Within HSE06, Gd3ScO [Pm-3m] (remark: not the ground state) is found to have an elastic constant C44 of 56.78 GPa, a largest spin moment on one atom of 7.268 μB, a Poisson's ratio (Hill average) of 0.246, a longitudinal speed of sound in a polycrystal of 4.151 km/s, a transverse speed of sound in a polycrystal of 2.410 km/s and an elastic Debye temperature of 273.2 K.
Within PET-OMat-S (machine-learned potential), TiRuAs [P-62m] is found to have an elastic constant C44 of 60.73 GPa, a Poisson's ratio (Hill average) of 0.331, a longitudinal speed of sound in a polycrystal of 5.868 km/s, a transverse speed of sound in a polycrystal of 2.950 km/s and an elastic Debye temperature of 398.0 K.
InAsO4 [I-4] was studied in MACE-MPA-0 (machine-learned potential), where its elastic constant C44 equals 16.08 GPa, its Poisson's ratio (Hill average) equals 0.277, its longitudinal speed of sound in a polycrystal equals 3.375 km/s, its transverse speed of sound in a polycrystal equals 1.876 km/s and its elastic Debye temperature equals 227.4 K.
Within PET-MAD-S 1.6 (machine-learned potential), TiVMo6 [P4/mmm] is found to have an elastic constant C44 of 65.75 GPa, a Poisson's ratio (Hill average) of 0.304, a longitudinal speed of sound in a polycrystal of 5.586 km/s, a transverse speed of sound in a polycrystal of 2.966 km/s and an elastic Debye temperature of 396.9 K.
Within PET-MAD-S 1.6 (machine-learned potential), CuMgAs [P6_3mc] is found to have an elastic constant C44 of 12.50 GPa and a Poisson's ratio (Hill average) of 0.286.
Within PET-OMat-S (machine-learned potential), Be2CuGaTe4 [I-42m] is found to have an elastic constant C44 of 39.69 GPa, a Poisson's ratio (Hill average) of 0.250, a longitudinal speed of sound in a polycrystal of 4.155 km/s, a transverse speed of sound in a polycrystal of 2.399 km/s and an elastic Debye temperature of 270.0 K.
Within PET-OMat-S (machine-learned potential), Rh3Zn2Sb [P-3m1] is found to have an elastic constant C44 of 34.97 GPa, a Poisson's ratio (Hill average) of 0.379, a longitudinal speed of sound in a polycrystal of 4.573 km/s, a transverse speed of sound in a polycrystal of 2.022 km/s and an elastic Debye temperature of 275.6 K.
Within PBEsol, MoZnAl2 [I-4m2] is found to have an elastic constant C44 of 109.5 GPa, a Poisson's ratio (Hill average) of 0.212, a longitudinal speed of sound in a polycrystal of 6.865 km/s, a transverse speed of sound in a polycrystal of 4.152 km/s and an elastic Debye temperature of 562.0 K.